Computed values

- Pt<sub>4</sub>CeCa<sub>3</sub> (Pm): DFT (r2SCAN) V/N 23.1 Å³ per atom
- Pd<sub>3</sub>Te<sub>8</sub> (R-3), (10-11) surface plane, slab: large: learned potential, on a structure that it relaxed and DFT didn't machine-learning force field (MLFF) adsorption energy ΔE<sub>ads</sub> of O at a geometry relaxed only with the MLFF 1.89 eV
- GeO<sub>2</sub> (germania) (Ibam): hybrid DFT (HSE06) computed energy gap 5.42 eV; vs measured: GeO2 (rutile, P42/mnm): band gap 4.68 eV
- NiZrSi (Pnma): r²SCAN+rVV10 bulk modulus B<sub>0</sub> 177 GPa
- Tb<sub>5</sub>Se<sub>4</sub> (R-3m), (10-17) surface plane: DFT (r2SCAN) work function φ 2.95 eV
- ZnRu<sub>2</sub>W (Fm-3m): DFT (r2SCAN) density 13.36 g/cc, E<sub>hull</sub> (compound itself excluded from the hull) -88 meV atom⁻¹, cohesive energy per atom 5.68 eV atom⁻¹, N(E<sub>F</sub>) 0.11 per eV per atom
- HfTa3C4 (Cmmm): DFT (r2SCAN) γ (most stable face and termination) 1.77 J/m2, WF of the most easily formed facet in its most stable termination 3.19 eV
- chalcopyrite CdSiAs2 (I-42d), temperature: 300, doping: 18: DFT (r2SCAN) n-type conductivity effective mass (10¹⁸ cm⁻³, 300 K) 0.09 m0, complexity factor N<sub>v</sub>*K* at 300 K for electron doping of 10¹⁸ cm⁻³ 0.90, power factor S²σ at optimal electron doping at 300 K for a relaxation time of 10 fs 1.1 μW/(cm K²), (S²σ)_max for electron doping along the highest-PF axis (CRTA, τ = 10 fs, T = 300 K) 1.2 μW/(cm K²), n-type PF_best/PF_worst at 300 K and the optimal doping for the best axis 1.1, p-type power factor maximised over carrier concentration at 300 K for a 10 fs scattering time 12.5 μW/(cm K²)
- Ti<sub>3</sub>Ca<sub>2</sub>O<sub>8</sub> (C2/m), (100) surface plane, against: water: r²SCAN+rVV10 E<sub>vac</sub> − E<sub>VBM</sub> (semilocal DFT) 3.81 eV, electron affinity (semilocal DFT) 0.58 eV
- DyPoBr (Pmmn): hybrid DFT (HSE06) (remark: 4f levels left out) computed lowest direct bandgap 1.68 eV
- Hf<sub>3</sub>Ge<sub>2</sub> (P4/mbm), (221) surface plane: DFT (r2SCAN) work function φ 4.01 eV
- Be<sub>3</sub>ZnSi<sub>4</sub>N<sub>8</sub> (P1), spin polarisation off: DFT (r2SCAN) V/N 8.8 Å³ per atom
- MoSb<sub>2</sub>O<sub>6</sub> (Fmm2): r²SCAN+rVV10 formation energy -1.76 eV atom⁻¹
- Au<sub>2</sub>PdTe<sub>6</sub> (P-31m), (10-11) surface plane: optB86b-vdW work function φ 5.04 eV
- Mn2Ga3 (Cmmm), (150) surface: DFT (r2SCAN) work function φ 4.41 eV
- Mn2As (P4/nmm): DFT (r2SCAN) (remark: another defect is cheaper) lowest antisite pair formation energy 2.93 eV